When cubic Ca2PdPt in Fm-3m, No. 225 is calculated with DFT (r2SCAN), the ωp is 3.54 eV, the rms electron group velocity at EF is 7.06 ×10⁵ m/s and the product of electrical resistivity ρ and carrier mean free path λ is 29.3 ×10⁻¹⁶ Ω m². We ran DFT (r2SCAN) on tetragonal Al2MgZr2 in P4/mbm, No. 127 and found that its ωp is 2.02 eV, its rms electron group velocity at EF is 3.46 ×10⁵ m/s, its product of electrical resistivity ρ and carrier mean free path λ is 43.0 ×10⁻¹⁶ Ω m², its lowest free-carrier plasma energy is 1.93 eV, its largest principal value of ωp is 2.06 eV and its figure of merit ρλ along the optimal transport axis is 40.3 ×10⁻¹⁶ Ω m². We ran DFT (r2SCAN) on orthorhombic ordered Ba0.5Ca0.5Ge in Pnma, No. 62 and found that its ωp is 1.31 eV, its rms electron group velocity at EF is 2.82 ×10⁵ m/s, its product of electrical resistivity ρ and carrier mean free path λ is 87.0 ×10⁻¹⁶ Ω m², its lowest free-carrier plasma energy is 0.97 eV, its largest principal value of ωp is 1.71 eV and its figure of merit ρλ along the optimal transport axis is 56.2 ×10⁻¹⁶ Ω m². We ran DFT (r2SCAN) on orthorhombic AlSc3Zn2 in Cmmm, No. 65 and found that its ωp is 3.54 eV, its rms electron group velocity at EF is 3.28 ×10⁵ m/s, its product of electrical resistivity ρ and carrier mean free path λ is 15.5 ×10⁻¹⁶ Ω m², its lowest free-carrier plasma energy is 3.27 eV, its largest principal value of ωp is 3.89 eV and its figure of merit ρλ along the optimal transport axis is 13.3 ×10⁻¹⁶ Ω m².